First-principles data

compound	space group	case	theory	remark	result
Ni4CrGeO8	F-43m	-	PBE+U	-	heat of formation -1.61 eV atom⁻¹
SnPbSeTe	R3m	-	optB88-vdW	-	calculated E_g^dir 0.311 eV
Ga2AlN3	Immm	-0.5% uniaxial strain along [001]	r2SCAN	-	average volume per atom 9.0 Å³/atom
TaGe	P6_3/mmc	-	PBE	-	average volume per atom 22.2 Å³/atom
TiNiGeSi	Pmn2_1	-	LDA	-	density of states within about 0.2 eV of the Fermi energy 0.343 states/eV per atom
BaMnO2S	P4/mmm	-	CHGNet 0.3.0 (machine-learned potential)	without LO-TO splitting	maximum zone-center phonon frequency (no LO-TO splitting) 333 cm-1
Fe2PtCo	I4/mmm	-	EAM (force field)	-	min. optical phonon freq. at Γ (imag. as negative) 130.3 cm-1
LuMnHg2	P4/mmm	+2% biaxial strain in the (100) plane, other dimensions held	MACE-MPA-0 (machine-learned potential)	-	E_strained − E_unstrained 7.090 meV per atom; mean in-plane normal stress in the tension-positive convention 2.535 GPa